Simulation summary

Boltzmann equation in PET-OMat, on a structure that the potential relaxed and DFT didn't run on V2LuLaO6 [Pmc21], temperature: 300 finished: relative coherence contribution to the lattice thermal conductivity at 300 K (BTE, machine-learned potential) = 19.75 %, relative weight of the four-phonon channel in the scattering of phonons that carry heat, from MLIP-based Boltzmann transport at 300 K = 8.5 %, phonon mean free path at 50% cumulative lattice thermal conductivity at 300 K (BTE, machine-learning potential) = 19.8 nm, κL along a at 300 K (MLIP, BTE) = 2.36 W m⁻¹ K⁻¹, bb component of the lattice thermal conductivity tensor at 300 K (BTE with MLIP force constants) = 3.33 W m⁻¹ K⁻¹, c-axis phonon thermal conductivity κph at T = 300 K (Boltzmann transport equation, MLFF) = 2.98 W m⁻¹ K⁻¹
Boltzmann equation in PET-MAD, on a structure that the potential relaxed and DFT didn't run on Al2Bi3KGe2Te4O24 [P-3], temperature: 300 finished: relative coherence contribution to the lattice thermal conductivity at 300 K (BTE, machine-learned potential) = 13.19 %, relative weight of the four-phonon channel in the scattering of phonons that carry heat, from MLIP-based Boltzmann transport at 300 K = 5.3 %, phonon mean free path at 50% cumulative lattice thermal conductivity at 300 K (BTE, machine-learning potential) = 12.1 nm, κL along a at 300 K (MLIP, BTE) = 4.26 W m⁻¹ K⁻¹, bb component of the lattice thermal conductivity tensor at 300 K (BTE with MLIP force constants) = 4.26 W m⁻¹ K⁻¹, c-axis phonon thermal conductivity κph at T = 300 K (Boltzmann transport equation, MLFF) = 0.78 W m⁻¹ K⁻¹
Boltzmann equation in PET-MAD, on a structure that the potential relaxed and DFT didn't run on Pd3CaO4 [Pm-3n], temperature: 300 finished: relative coherence contribution to the lattice thermal conductivity at 300 K (BTE, machine-learned potential) = 4.16 %, relative weight of the four-phonon channel in the scattering of phonons that carry heat, from MLIP-based Boltzmann transport at 300 K = 9.5 %, phonon mean free path at 50% cumulative lattice thermal conductivity at 300 K (BTE, machine-learning potential) = 33.8 nm, κL along a at 300 K (MLIP, BTE) = 11.14 W m⁻¹ K⁻¹, bb component of the lattice thermal conductivity tensor at 300 K (BTE with MLIP force constants) = 11.14 W m⁻¹ K⁻¹, c-axis phonon thermal conductivity κph at T = 300 K (Boltzmann transport equation, MLFF) = 11.14 W m⁻¹ K⁻¹
Boltzmann equation in PET-MAD, on a structure that the potential relaxed and DFT didn't run on Cu2Bi4O9 [P-421c], temperature: 300 finished: relative coherence contribution to the lattice thermal conductivity at 300 K (BTE, machine-learned potential) = 49.06 %, relative weight of the four-phonon channel in the scattering of phonons that carry heat, from MLIP-based Boltzmann transport at 300 K = 12.6 %, phonon mean free path at 50% cumulative lattice thermal conductivity at 300 K (BTE, machine-learning potential) = 11.0 nm, κL along a at 300 K (MLIP, BTE) = 1.21 W m⁻¹ K⁻¹, bb component of the lattice thermal conductivity tensor at 300 K (BTE with MLIP force constants) = 1.21 W m⁻¹ K⁻¹, c-axis phonon thermal conductivity κph at T = 300 K (Boltzmann transport equation, MLFF) = 0.88 W m⁻¹ K⁻¹
Boltzmann equation in PET-MAD, on a structure that the potential relaxed and DFT didn't run on Be4HgTeSe3 [P3m1], temperature: 300 finished: relative coherence contribution to the lattice thermal conductivity at 300 K (BTE, machine-learned potential) = 0.37 %, relative weight of the four-phonon channel in the scattering of phonons that carry heat, from MLIP-based Boltzmann transport at 300 K = 8.5 %, phonon mean free path at 50% cumulative lattice thermal conductivity at 300 K (BTE, machine-learning potential) = 47.4 nm, κL along a at 300 K (MLIP, BTE) = 19.84 W m⁻¹ K⁻¹, bb component of the lattice thermal conductivity tensor at 300 K (BTE with MLIP force constants) = 19.84 W m⁻¹ K⁻¹, c-axis phonon thermal conductivity κph at T = 300 K (Boltzmann transport equation, MLFF) = 3.89 W m⁻¹ K⁻¹
Boltzmann equation in PET-MAD, on a structure that the potential relaxed and DFT didn't run on Ir3RhS6 [P-1], temperature: 300 finished: relative coherence contribution to the lattice thermal conductivity at 300 K (BTE, machine-learned potential) = 0.53 %, relative weight of the four-phonon channel in the scattering of phonons that carry heat, from MLIP-based Boltzmann transport at 300 K = 2.2 %, phonon mean free path at 50% cumulative lattice thermal conductivity at 300 K (BTE, machine-learning potential) = 130.7 nm, κL along a at 300 K (MLIP, BTE) = 19.79 W m⁻¹ K⁻¹, bb component of the lattice thermal conductivity tensor at 300 K (BTE with MLIP force constants) = 27.95 W m⁻¹ K⁻¹, c-axis phonon thermal conductivity κph at T = 300 K (Boltzmann transport equation, MLFF) = 22.91 W m⁻¹ K⁻¹
Boltzmann equation in PET-MAD, on a structure that the potential relaxed and DFT didn't run on RhRu3Nb4Li3Ge4 [P-43m], temperature: 300 finished: relative coherence contribution to the lattice thermal conductivity at 300 K (BTE, machine-learned potential) = 3.43 %, relative weight of the four-phonon channel in the scattering of phonons that carry heat, from MLIP-based Boltzmann transport at 300 K = 5.3 %, phonon mean free path at 50% cumulative lattice thermal conductivity at 300 K (BTE, machine-learning potential) = 41.4 nm, κL along a at 300 K (MLIP, BTE) = 10.93 W m⁻¹ K⁻¹, bb component of the lattice thermal conductivity tensor at 300 K (BTE with MLIP force constants) = 10.93 W m⁻¹ K⁻¹, c-axis phonon thermal conductivity κph at T = 300 K (Boltzmann transport equation, MLFF) = 10.93 W m⁻¹ K⁻¹
Boltzmann equation in PET-MAD, on a structure that the potential relaxed and DFT didn't run on Ir2SnSe3 [P21], temperature: 300 finished: relative coherence contribution to the lattice thermal conductivity at 300 K (BTE, machine-learned potential) = 1.18 %, relative weight of the four-phonon channel in the scattering of phonons that carry heat, from MLIP-based Boltzmann transport at 300 K = 2.8 %, phonon mean free path at 50% cumulative lattice thermal conductivity at 300 K (BTE, machine-learning potential) = 75.3 nm, κL along a at 300 K (MLIP, BTE) = 9.17 W m⁻¹ K⁻¹, bb component of the lattice thermal conductivity tensor at 300 K (BTE with MLIP force constants) = 8.59 W m⁻¹ K⁻¹, c-axis phonon thermal conductivity κph at T = 300 K (Boltzmann transport equation, MLFF) = 9.36 W m⁻¹ K⁻¹
Boltzmann equation in PET-OMat, on a structure that the potential relaxed and DFT didn't run on Pr2GeO5 [P21/c], temperature: 300 finished: relative coherence contribution to the lattice thermal conductivity at 300 K (BTE, machine-learned potential) = 31.85 %, relative weight of the four-phonon channel in the scattering of phonons that carry heat, from MLIP-based Boltzmann transport at 300 K = 12.5 %, phonon mean free path at 50% cumulative lattice thermal conductivity at 300 K (BTE, machine-learning potential) = 6.3 nm, κL along a at 300 K (MLIP, BTE) = 1.28 W m⁻¹ K⁻¹, bb component of the lattice thermal conductivity tensor at 300 K (BTE with MLIP force constants) = 1.64 W m⁻¹ K⁻¹, c-axis phonon thermal conductivity κph at T = 300 K (Boltzmann transport equation, MLFF) = 1.64 W m⁻¹ K⁻¹
Boltzmann equation in PET-MAD, on a structure that the potential relaxed and DFT didn't run on ordered Mg0.5Zn0.5S [P-4m2], temperature: 300, grain: 20 finished: relative coherence contribution to the lattice thermal conductivity at 300 K (BTE, machine-learned potential) = 0.34 %, relative weight of the four-phonon channel in the scattering of phonons that carry heat, from MLIP-based Boltzmann transport at 300 K = 8.5 %, phonon mean free path at 50% cumulative lattice thermal conductivity at 300 K (BTE, machine-learning potential) = 109.3 nm, κL along a at 300 K (MLIP, BTE) = 22.58 W m⁻¹ K⁻¹, bb component of the lattice thermal conductivity tensor at 300 K (BTE with MLIP force constants) = 22.58 W m⁻¹ K⁻¹, c-axis phonon thermal conductivity κph at T = 300 K (Boltzmann transport equation, MLFF) = 17.25 W m⁻¹ K⁻¹
Boltzmann equation in PET-OMat, on a structure that the potential relaxed and DFT didn't run on VCuO2 [R-3m], temperature: 300 finished: relative coherence contribution to the lattice thermal conductivity at 300 K (BTE, machine-learned potential) = 1.13 %, relative weight of the four-phonon channel in the scattering of phonons that carry heat, from MLIP-based Boltzmann transport at 300 K = 17.5 %, phonon mean free path at 50% cumulative lattice thermal conductivity at 300 K (BTE, machine-learning potential) = 17.0 nm, κL along a at 300 K (MLIP, BTE) = 13.06 W m⁻¹ K⁻¹, bb component of the lattice thermal conductivity tensor at 300 K (BTE with MLIP force constants) = 13.06 W m⁻¹ K⁻¹, c-axis phonon thermal conductivity κph at T = 300 K (Boltzmann transport equation, MLFF) = 23.47 W m⁻¹ K⁻¹
Boltzmann equation in PET-MAD, on a structure that the potential relaxed and DFT didn't run on La3AsO3 [C2/c], temperature: 300 finished: relative coherence contribution to the lattice thermal conductivity at 300 K (BTE, machine-learned potential) = 9.48 %, relative weight of the four-phonon channel in the scattering of phonons that carry heat, from MLIP-based Boltzmann transport at 300 K = 5.1 %, phonon mean free path at 50% cumulative lattice thermal conductivity at 300 K (BTE, machine-learning potential) = 37.5 nm, κL along a at 300 K (MLIP, BTE) = 2.83 W m⁻¹ K⁻¹, bb component of the lattice thermal conductivity tensor at 300 K (BTE with MLIP force constants) = 5.73 W m⁻¹ K⁻¹, c-axis phonon thermal conductivity κph at T = 300 K (Boltzmann transport equation, MLFF) = 6.17 W m⁻¹ K⁻¹
Boltzmann equation in PET-OMat, on a structure that the potential relaxed and DFT didn't run on Mg2VO3 [P-3m1], temperature: 300 finished: relative coherence contribution to the lattice thermal conductivity at 300 K (BTE, machine-learned potential) = 1.60 %, relative weight of the four-phonon channel in the scattering of phonons that carry heat, from MLIP-based Boltzmann transport at 300 K = 11.0 %, phonon mean free path at 50% cumulative lattice thermal conductivity at 300 K (BTE, machine-learning potential) = 18.2 nm, κL along a at 300 K (MLIP, BTE) = 22.29 W m⁻¹ K⁻¹, bb component of the lattice thermal conductivity tensor at 300 K (BTE with MLIP force constants) = 22.29 W m⁻¹ K⁻¹, c-axis phonon thermal conductivity κph at T = 300 K (Boltzmann transport equation, MLFF) = 17.80 W m⁻¹ K⁻¹
Boltzmann equation in PET-MAD, on a structure that the potential relaxed and DFT didn't run on Sr2ScGaO5 [Ima2], temperature: 300 finished: relative coherence contribution to the lattice thermal conductivity at 300 K (BTE, machine-learned potential) = 20.51 %, relative weight of the four-phonon channel in the scattering of phonons that carry heat, from MLIP-based Boltzmann transport at 300 K = 9.7 %, phonon mean free path at 50% cumulative lattice thermal conductivity at 300 K (BTE, machine-learning potential) = 16.9 nm, κL along a at 300 K (MLIP, BTE) = 2.59 W m⁻¹ K⁻¹, bb component of the lattice thermal conductivity tensor at 300 K (BTE with MLIP force constants) = 2.93 W m⁻¹ K⁻¹, c-axis phonon thermal conductivity κph at T = 300 K (Boltzmann transport equation, MLFF) = 2.96 W m⁻¹ K⁻¹
Boltzmann equation in PET-MAD, on a structure that the potential relaxed and DFT didn't run on Al2Li3Na3F12 [Ia-3d], temperature: 300 finished: relative coherence contribution to the lattice thermal conductivity at 300 K (BTE, machine-learned potential) = 36.57 %, relative weight of the four-phonon channel in the scattering of phonons that carry heat, from MLIP-based Boltzmann transport at 300 K = 7.9 %, phonon mean free path at 50% cumulative lattice thermal conductivity at 300 K (BTE, machine-learning potential) = 19.4 nm, κL along a at 300 K (MLIP, BTE) = 2.27 W m⁻¹ K⁻¹, bb component of the lattice thermal conductivity tensor at 300 K (BTE with MLIP force constants) = 2.27 W m⁻¹ K⁻¹, c-axis phonon thermal conductivity κph at T = 300 K (Boltzmann transport equation, MLFF) = 2.27 W m⁻¹ K⁻¹
Boltzmann equation in PET-MAD, on a structure that the potential relaxed and DFT didn't run on AlZnAsSe [Pmm2], temperature: 300 finished: relative coherence contribution to the lattice thermal conductivity at 300 K (BTE, machine-learned potential) = 0.22 %, relative weight of the four-phonon channel in the scattering of phonons that carry heat, from MLIP-based Boltzmann transport at 300 K = 10.5 %, phonon mean free path at 50% cumulative lattice thermal conductivity at 300 K (BTE, machine-learning potential) = 205.0 nm, κL along a at 300 K (MLIP, BTE) = 17.84 W m⁻¹ K⁻¹, bb component of the lattice thermal conductivity tensor at 300 K (BTE with MLIP force constants) = 21.11 W m⁻¹ K⁻¹, c-axis phonon thermal conductivity κph at T = 300 K (Boltzmann transport equation, MLFF) = 14.19 W m⁻¹ K⁻¹